ordered In$_{0.125}$Ga$_{0.875}$Te in P3m1 | PBEsol+D3(BJ) (remark: doubtful: it includes the strain energy of another functional's geometry) | ΔH$_f$: -0.2 eV per atom
GaAlP2 in P3m1, -1.6% uniaxial strain along [0001] | r2SCAN meta-GGA | lowest zone-center optical phonon frequency (negative if imaginary): 95.64 1/cm
Ru$_3$Si$_3$VZr$_2$ in Amm2 | PET-OMat-S (machine-learned potential) | volume per atom: 15 Å³ per atom
Ge$_2$Pd$_3$Pt$_2$Sn$_3$ in P3m1, pressure: 2 GPa | MACE-MPA-0 (machine-learned potential) | volume per atom: 20 Å³ per atom
MgCu3O4 in P-43m, at 12 GPa | DFT (PBE) (remark: doubtful) | magnetization M: 0.3 μ_B/atom
CuIn$_2$ in C2/m | PET-MAD-S 1.6 (machine-learned potential) | ΔH$_f$: 0.1 eV per atom
Ge3Si3N8 in C2, +1% uniaxial strain along [100], other dimensions held | DFT (PBE) | effective mass of electrons: 0.34 mₑ
Sr2HfRuO6 in I4/m, -2% biaxial strain in the (100) plane | RPBE | volume per atom: 13 Å³ per atom
In3AlP4 in Amm2 | PBE+D3(BJ) (remark: doubtful: it includes the strain energy of another functional's geometry) | ΔH$_f$: -0.3 eV per atom
platinum diselenide, isolated sheet | AM05 | E$_{vac}$ − E$_{VBM}$: 5.7 eV
AuZn in Pm-3m, using the MnZn cell parameters | r2SCAN meta-GGA | density of states N(E) averaged over approximately E$_F$ ± 0.2 eV: 0.217 states/eV per atom | mean Fermi velocity ⟨v$_F$⟩: 15.45 10⁵ m/s
rock-salt tin monophosphide, uniaxial strain ∥ [001]: +4.5% | DFT (PBEsol) | volume per atom: 22 Å³ per atom
ordered Hf$_{0.25}$Zr$_{0.5}$Ti$_{0.25}$O$_2$ in P-42m, ε$_{biax}$ = -0.75% in the (001) plane | DFT (PBE) | ΔE vs. the undeformed cell: 1.680 meV per atom | average in-plane stress (σ$_{xx}$ + σ$_{yy}$)/2 (tensile > 0): -2.951 GPa
Ge4SSe3 in Pm, -3% biaxial strain in the (001) plane, other dimensions held | HSE06@PBE | theoretical direct band gap: 1.005 eV
CuAu-ordered Ga2AsSb in P-4m2, +1.5% uniaxial strain along [001] | DFT-LDA | ΔE vs. the undeformed cell: 1.204 meV per atom | σ$_{uniaxial}$ (tensile > 0): 1.080 GPa
ordered NaCl$_{0.8}$Br$_{0.2}$ in I4/mmm | PET-OMat-S (machine-learned potential) | polycrystalline shear modulus in the Voigt-Reuss-Hill approximation: 13.42 GPa | VRH Young's modulus: 33.37 GPa | stiffness matrix element C11: 38.51 GPa | stiffness matrix element C12: 14.91 GPa | stiffness matrix element C13: 10.97 GPa | stiffness matrix element C33: 43.93 GPa